Simulation summary

When a shorted capacitor of polar (Pca21) Hf0.5Zr0.5O2 (001) on Ti-ended TiN(111) and under Ta-ended TaN(111) (8 cation planes thick, ordered alloy, rock-salt TiN and rock-salt TaN strained to fit the film, abrupt single-domain model, polarization counted from cubic fluorite, polarized away from the top interface, planes counted from the interface that the polarization points away from) is calculated with r²SCAN+rVV10 (remark: not checked against measurements; an electrode reconstructed; the film became distorted at an interface), the out-of-plane polar offset Δz(cation–anion) at cation plane 2 is 0.25 Å, the out-of-plane polar offset Δz(cation–anion) at cation plane 3 is 0.26 Å, the out-of-plane polar offset Δz(cation–anion) at cation plane 4 is 0.26 Å, the out-of-plane polar offset Δz(cation–anion) at cation plane 5 is 0.26 Å, the out-of-plane polar offset Δz(cation–anion) at cation plane 6 is 0.26 Å and the out-of-plane polar offset Δz(cation–anion) at cation plane 7 is 0.17 Å.